According to LDA, a two-dimensional structure of GaInSSe (remark: doubtful) has an electron affinity (EA) of 4.61 eV. At the LDA level, a sheet of Sc2Ge2S5 shows an electron affinity (EA) of 5.14 eV. According to PBEsol, a sheet of MoSeS (remark: doubtful) has an electron affinity (EA) of 3.63 eV. According to PBE0@PBE, a sheet of PtPdS4 (+1.5% biaxial strain in its plane) has an electron affinity (EA) of 4.78 eV. According to PBEsol, a two-dimensional structure of BePO3 has an electron affinity (EA) of 3.54 eV. According to SCAN, a two-dimensional structure of Cd2SSe (remark: doubtful) has an electron affinity (EA) of 4.61 eV. According to PBEsol, a two-dimensional structure of NbSeSCl2 (on the lattice of NbSeSBr2) has an electron affinity (EA) of 3.86 eV. At the PBEsol level, a two-dimensional structure of Bi2Te3 (-0.5% biaxial strain in its plane) shows an electron affinity (EA) of 4.38 eV. At the HSEsol level, a two-dimensional structure of SnGeSSe (+4% biaxial strain in its plane) (remark: doubtful) shows an electron affinity (EA) of 3.67 eV. At the HSE06@PBE level, a two-dimensional structure of GaIn4AlTe6 (remark: doubtful) shows an electron affinity (EA) of 3.71 eV. At the PBE0@PBE level, a two-dimensional structure of BiSbSe2Te (-1% biaxial strain in its plane) shows an electron affinity (EA) of 4.21 eV. At the PBEsol level, a two-dimensional structure of Zr4S5Se3 (+3.2% biaxial strain in its plane) shows an electron affinity (EA) of 5.18 eV. According to r²SCAN+D3(BJ), a two-dimensional structure of BiSbSe3 (+1% uniaxial strain along a shortest lattice vector) (remark: doubtful) has an electron affinity (EA) of 5.07 eV. At the LDA level, a two-dimensional structure of Sb4S3SeTe2 (-1.2% uniaxial strain in its plane, at right angles to a shortest lattice vector) (remark: doubtful) shows an electron affinity (EA) of 4.75 eV. At the PBEsol+D3(BJ) level, a sheet of BAs shows an electron affinity (EA) of 4.22 eV. At the PBEsol level, a two-dimensional structure of BiSbSeTe2 (remark: doubtful) shows an electron affinity (EA) of 4.66 eV. At the HSE06 level, a two-dimensional structure of BiSbS3 (on the lattice of BiSbSe3) (remark: doubtful) shows an electron affinity (EA) of 5.46 eV. At the revPBE level, a two-dimensional structure of Mo2S3Se (remark: doubtful) shows an electron affinity (EA) of 3.65 eV. According to HSEsol, a two-dimensional structure of GaHO2 has an electron affinity (EA) of 2.63 eV. According to PBEsol, a sheet of KI has an electron affinity (EA) of 1.69 eV. According to RPBE, a two-dimensional structure of Sc2SeTe2 has an electron affinity (EA) of 4.78 eV. At the PBE level, a sheet of ZrS2 (+2% uniaxial strain along a shortest lattice vector) shows an electron affinity (EA) of 5.24 eV. At the SCAN level, a sheet of NiCl2 shows an electron affinity (EA) of 4.67 eV. According to r2SCAN, a sheet of NbReS4 has an electron affinity (EA) of 4.48 eV.